With PET-OMAD-S (machine-learned potential), we obtain for Ga$_{2}$AlBSb$_{4}$ (space group P$\bar{4}$2m) a shear modulus (Hill average) of 29.47 GPa, a Young's modulus (Hill average) of 75.61 GPa, an elastic constant C11 of 87.70 GPa, an elastic constant C12 of 44.69 GPa, an elastic constant C13 of 43.79 GPa and an elastic constant C33 of 82.58 GPa.
Calculations on CaYIr2Rh2 (space group Imm2) with PET-OMAD-S (machine-learned potential) yield a shear modulus (Hill average) of 70.46 GPa, a Young's modulus (Hill average) of 185.2 GPa, a highest zone-centre vibration of the computed cell of 250.7 cm⁻¹, an energy of mixing from CaYIr4 and CaYRh4 in the F-43m structure of -2.322 meV/atom, a Poisson's ratio (Hill average) of 0.314 and a longitudinal speed of sound in a polycrystal of 4.755 km/s.
Calculations on BeOsPb (space group I4mm) with N12 yield a shear modulus (Hill average) of 87.11 GPa, a Young's modulus (Hill average) of 216.7 GPa, an elastic constant C11 of 300.7 GPa, an elastic constant C12 of 105.2 GPa, an elastic constant C13 of 57.41 GPa and an elastic constant C33 of 242.9 GPa.
With PBEsol, we obtain for Al6NP2As3 (space group P3m1) a shear modulus (Hill average) of 24.15 GPa, a Young's modulus (Hill average) of 66.16 GPa, an elastic constant C11 of 109.3 GPa, an elastic constant C12 of 87.79 GPa, an elastic constant C13 of 48.18 GPa and an elastic constant C33 of 175.7 GPa.
With r2SCAN, we obtain for La$_{2}$Br$_{4}$ICl (space group Amm2) a shear modulus (Hill average) of 9.41 GPa, a Young's modulus (Hill average) of 23.46 GPa, a highest zone-centre vibration of the computed cell of 213.8 cm⁻¹, an energy of mixing from LaBr2I and LaBr2Cl in the Cmcm structure of 7.000 meV/atom, a Poisson's ratio (Hill average) of 0.247 and a longitudinal speed of sound in a polycrystal of 2.444 km/s.
With PET-OMat-S (machine-learned potential), we obtain for Hf$_{3}$TaC$_{2}$N$_{2}$ (space group Cmmm) a shear modulus (Hill average) of 171.3 GPa, a Young's modulus (Hill average) of 422.5 GPa, a Poisson's ratio (Hill average) of 0.234, a longitudinal speed of sound in a polycrystal of 6.036 km/s, a transverse speed of sound in a polycrystal of 3.559 km/s and an elastic Debye temperature of 515.8 K.
With MACE-MPA-0+D3(BJ) (machine-learned potential), we obtain for Bi$_{3}$SbTe$_{4}$Br$_{4}$ (space group Cm) a shear modulus (Hill average) of 9.24 GPa, a Young's modulus (Hill average) of 24.01 GPa, a highest zone-centre vibration of the computed cell of 167.0 cm⁻¹, an energy of mixing from SbTeBr and BiTeBr in the P21/m structure of 0.369 meV/atom and a Poisson's ratio (Hill average) of 0.299.
Calculations on Ni$_{6}$SbAs (space group Cmmm) with PET-OMat-S (machine-learned potential) yield a shear modulus (Hill average) of 29.10 GPa, a Young's modulus (Hill average) of 82.49 GPa, a Poisson's ratio (Hill average) of 0.417, a longitudinal speed of sound in a polycrystal of 4.699 km/s, a transverse speed of sound in a polycrystal of 1.769 km/s and an elastic Debye temperature of 259.2 K.
Calculations on Co₃Ir₃MoTi (space group P4̄m2) with SevenNet-0 (machine-learned potential) yield a shear modulus (Hill average) of 52.46 GPa, a Young's modulus (Hill average) of 146.2 GPa, an elastic constant C11 of 261.3 GPa, an elastic constant C12 of 206.3 GPa, an elastic constant C13 of 215.1 GPa and an elastic constant C33 of 271.1 GPa.
Calculations on RbSc2F7 (space group Cmmm) with PET-MAD-S 1.6 (machine-learned potential) yield a shear modulus (Hill average) of 42.87 GPa, a Young's modulus (Hill average) of 109.4 GPa, a Poisson's ratio (Hill average) of 0.276, a longitudinal speed of sound in a polycrystal of 6.222 km/s, a transverse speed of sound in a polycrystal of 3.463 km/s and an elastic Debye temperature of 472.8 K.
With SevenNet-l3i5 (machine-learned potential), we obtain for GaAl$_{3}$SbAs$_{3}$ (space group R3m) a shear modulus (Hill average) of 28.41 GPa, a Young's modulus (Hill average) of 73.47 GPa, an elastic constant C11 of 103.1 GPa, an elastic constant C12 of 42.02 GPa, an elastic constant C13 of 35.05 GPa and an elastic constant C33 of 102.7 GPa.
Calculations on NbVN2 (space group P-6) with PET-MAD-S 1.6 (machine-learned potential) yield a shear modulus (Hill average) of 222.6 GPa, a Young's modulus (Hill average) of 525.5 GPa, an elastic constant C11 of 557.4 GPa, an elastic constant C12 of 140.3 GPa, an elastic constant C13 of 84.40 GPa and an elastic constant C33 of 745.1 GPa.
Calculations on Sc$_{3}$HfZr$_{2}$Ni$_{6}$ (space group C2/m) with PET-OMat-S (machine-learned potential) yield a shear modulus (Hill average) of 30.09 GPa, a Young's modulus (Hill average) of 83.39 GPa, a Poisson's ratio (Hill average) of 0.385, a longitudinal speed of sound in a polycrystal of 4.705 km/s, a transverse speed of sound in a polycrystal of 2.032 km/s and an elastic Debye temperature of 270.7 K.
With SevenNet-l3i5 (machine-learned potential), we obtain for FeCo$_{2}$Sb (space group I4/mmm) a shear modulus (Hill average) of 31.77 GPa, a Young's modulus (Hill average) of 89.43 GPa, an elastic constant C11 of 185.4 GPa, an elastic constant C12 of 122.1 GPa, an elastic constant C13 of 162.3 GPa and an elastic constant C33 of 257.1 GPa.
Calculations on Mg$_{7}$ZnSi$_{4}$ (space group P$\bar{4}$3m) with SevenNet-0 (machine-learned potential) yield a shear modulus (Hill average) of 23.34 GPa, a Young's modulus (Hill average) of 61.89 GPa, an elastic constant C11 of 87.46 GPa, an elastic constant C12 of 45.05 GPa, an elastic constant C44 of 24.89 GPa and a Poisson's ratio (Hill average) of 0.326.
With MACE-MPA-0 (machine-learned potential), we obtain for Ca$_{2}$CuNiIn$_{4}$ (space group Amm2) a shear modulus (Hill average) of 28.05 GPa, a Young's modulus (Hill average) of 70.69 GPa, a Poisson's ratio (Hill average) of 0.260, a longitudinal speed of sound in a polycrystal of 3.743 km/s, a transverse speed of sound in a polycrystal of 2.131 km/s and an elastic Debye temperature of 250.8 K.